Simulation summary

We ran HSE06 on SmRh in Pm-3m and found that its magnetization M is 2.94 Bohr magnetons per atom.
We ran PBEsol on the (001) surface plane of U$_2$RhC$_2$ in I4/mmm (12.3 Å slab) and found that its magnetization M is 0.38 Bohr magnetons per atom.
We ran AM05 on the (001) surface of VW in Fd-3m (12.2 Å film) and found that its magnetization M is 0.29 Bohr magnetons per atom.
We ran HSE06 on V$_4$CuTe$_8$ in F$\bar{4}$3m and found that its magnetization M is 0.54 Bohr magnetons per atom.
We ran r2SCAN on the (100) surface plane of triiron aluminide in I4/mmm (6.0 Å slab) and found that its magnetization M is 1.88 Bohr magnetons per atom.
When Ti$_3$Co$_2$ in P4/mmm is calculated with PBEsol (remark: doubtful: two programs disagree under PBEsol), the magnetization M is 0.19 Bohr magnetons per atom.
We ran HISS on the (110) surface plane of EuHg in Pm$\bar{3}$m (13.4 Å slab) and found that its magnetization M is 3.64 Bohr magnetons per atom.
When the (001) surface plane of dicobalt germanide in P4/nmm (11.7 Å slab) is calculated with r2SCAN+rVV10, the magnetization M is 0.88 Bohr magnetons per atom.
When the (111) surface plane of fcc cobalt (8.0 Å slab) is calculated with r2SCAN, the magnetization M is 1.79 Bohr magnetons per atom.
We ran LDA on the (110) surface of Ti2CrCo in P4/mmm (8.4 Å film) and found that its magnetization M is 0.45 Bohr magnetons per atom.
We ran PBEsol on the (100) surface of EuZn2Sn2 in P4/nmm (6.8 Å film) and found that its magnetization M is 1.38 Bohr magnetons per atom.
When a (001) film of Mn3P (about 9 Å thick, with Fe for the outermost Mn) is calculated with PBEsol (remark: doubtful), the magnetization M is 0.89 Bohr magnetons per atom.
When Fe$_4$CoNiSn$_6$ in Immm is calculated with optB88-vdW, the magnetization M is 0.41 Bohr magnetons per atom.
We ran r2SCAN on NiV2O6 in C2/c and found that its magnetization M is 0.22 Bohr magnetons per atom.
We ran r2SCAN on the (110) surface plane of MoMn$_2$Ga in P4/mmm (8.4 Å slab) (remark: doubtful) and found that its magnetization M is 1.43 Bohr magnetons per atom.
We ran LDA on the (100) surface of MnPt7Si2 in I4/mmm (5.9 Å film) (remark: not the ground state) and found that its magnetization M is 0.45 Bohr magnetons per atom.